Computed values

the reaction CCHCHC* → CCHCC* + H* on W(110) / r²SCAN+rVV10//rev-vdW-DF2 (remark: not checked against measurements) / reaction energy (each species adsorbed separately): -0.11 eV
transition state of the gas-phase oxidative addition Rh(C2H4)2(acac) + H2O → RhH(C2H4)2(acac)(OH), singlet path; acac: acetylacetonate / ωB97X-D3(BJ) / magnitude of the imaginary frequency: 1409 cm-1 / C-H distance (additional bond between the two reactants): 1.42 Å / C-H Mayer bond order (additional bond between the two reactants): 0.41 / total Hirshfeld charge on the first reactant's atoms: 0.13 e
Ca and Hf co-doped wurtzite Al0.75Sc0.25N (8.33% and 8.33% of cation sites, respectively), fully relaxed, single Al28Sc12Hf4Ca4N48 SQS / hybrid DFT (HSE06) / static permittivity perpendicular to c (at fixed strain): 9.65 / static permittivity along c (at fixed strain): 14.13
the reaction CH2NCH* → CH2* + HCN* on Ni/Si-terminated NiSi(010) (axes b < a < c) / harmonic transition-state theory on rev-vdW-DF2 (remark: this method missed its lab check on barriers) / log10 of the forward rate constant in s⁻¹ (200 °C): 0.8 / log10 of the forward rate constant in s⁻¹ (300 °C): 3.2 / log10 of the forward rate constant in s⁻¹ (400 °C): 4.8 / log10 of the backward rate constant in s⁻¹ (300 °C, per site at unit coverages): 0.0